Simulation summary

Q: What does r2SCAN give for Sc2PdGa2 in No. 12?
A: The average Bader volume of Sc is 12.2 Å^3, the average Bader volume of Pd is 23.6 Å^3 and the average Bader volume of Ga is 22.4 Å^3.

Task: estimate the r2SCAN result for La2RhZn in No. 11.
Answer: PDOS(EF) of lanthanum 5d orbitals per eV per atom of La 0.84, PDOS(EF) of lanthanum 4f orbitals per eV per atom of La 0.083, PDOS(EF) of rhodium 4d orbitals per eV per atom of Rh 0.20 and PDOS(EF) of zinc 3d orbitals per eV per atom of Zn 0.008

Q: What does HSE06 give for Cu2HfTe3 in No. 11?
A: The calculated minimum direct band gap is 0.52 eV, the calculated band gap with SOC is 0.43 eV and the calculated spin-orbit-corrected direct band-gap energy is 0.52 eV.

Task: estimate the r2SCAN result for SrMgCu in No. 189.
Answer: ε″ (interband, 0.5 eV) 93, ε″ (interband, 0.75 eV) 47, ε″ (interband, 1 eV) 28, ε″ (interband, 1.25 eV) 20, ε″ (interband, 1.5 eV) 17 and ε″ (interband, 2 eV) 8.2

Task: estimate the r2SCAN result for CuZn6Ga in No. 123.
Answer: average Bader volume of Cu 13.6 Å^3, average Bader volume of Zn 13.9 Å^3 and average Bader volume of Ga 16.4 Å^3

Task: estimate the r2SCAN result for LaRuIn4 in Cmcm.
Answer: enthalpy of formation -0.42 eV/atom

Task: estimate the r2SCAN result for BaMg6Ga4 in No. 187.
Answer: PDOS(EF) of barium 5d orbitals per eV per atom of Ba 0.45, PDOS(EF) of gallium 4s orbitals per eV per atom of Ga 0.042 and PDOS(EF) of gallium 4p orbitals per eV per atom of Ga 0.44

Task: estimate the r2SCAN+rVV10 result for La3C2Br3 in No. 20.
Answer: optical dielectric constant (real part, 633 nm) 6.2 and absorptive part ε2 of the complex permittivity for 633 nm light 7.8

Task: estimate the r2SCAN shifted to the HSE06 gap result for La3CrS6 in No. 58.
Answer: zero-frequency electronic refractive index 2.76, ε_inf 7.62, real refractive index (589 nm) 3.13, Δn (long-wavelength limit) 0.071, birefringence value (Δn) at λ = 589 nm 0.226 and photon energy at which the direct absorption coefficient reaches 1 μm⁻¹ 1.80 eV

Q: What does r2SCAN+rVV10 give for Ce4N2Te3 in No. 12?
A: The volume per atom is 27.1 Å³/atom.

Task: estimate the r2SCAN result for La2ZnGa in No. 225.
Answer: PDOS(EF) of lanthanum 5d orbitals per eV per atom of La 1.40, PDOS(EF) of lanthanum 4f orbitals per eV per atom of La 0.12, PDOS(EF) of zinc 3d orbitals per eV per atom of Zn 0.015, PDOS(EF) of gallium 4s orbitals per eV per atom of Ga 0.035 and PDOS(EF) of gallium 4p orbitals per eV per atom of Ga 0.40

Task: estimate the r2SCAN+rVV10 result for BiRh2Te3 in P-3m1.
Answer: unscreened intraband plasma energy 1.62 eV, ħω of the lowest plasmon 18.31 eV, localized surface plasmon resonance quality factor −ε1/ε2 at 633 nm 0.02, solar absorptance at zero transmittance 38 %, luminous transmittance of a 10 nm thick film 23 % and spectral width of the hyperbolic regime 0.00 eV

Q: What does r2SCAN give for Ag8Ga2Sn in Imm2?
A: The N(EF) including spin-orbit coupling is 0.27 per eV per atom.

Q: What does r2SCAN give for BaC8 in No. 70?
A: The ε″ (interband, 0.5 eV) is 36, the ε″ (interband, 0.75 eV) is 17, the ε″ (interband, 1 eV) is 9.7, the ε″ (interband, 1.25 eV) is 7.3, the ε″ (interband, 1.5 eV) is 5.2 and the ε″ (interband, 2 eV) is 2.5.

Task: estimate the r2SCAN result for Ca2ScGaS5 in No. 36.
Answer: electron effective mass for density of states calculations 0.78 mₑ, conduction band effective density of states Nc at room temperature 1.7e+19 cm^-3, energy distance from the lowest conduction band to the next 0.35 eV, effective mass of holes 1.2 mₑ, m*_DOS,h 1.2 mₑ and valence band effective density of states Nv at room temperature 3.2e+19 cm^-3

Q: What does r2SCAN give for Ni2CoGe in P4/mmm?
A: The unscreened intraband plasma energy is 3.15 eV, the ħω of the lowest plasmon is 18.39 eV, the localized surface plasmon resonance quality factor −ε1/ε2 at 633 nm is 0.31, the solar absorptance at zero transmittance is 36 %, the luminous transmittance of a 10 nm thick film is 17 % and the absorptive part ε2 of the interband dielectric function averaged from 800 to 2500 nm is 46.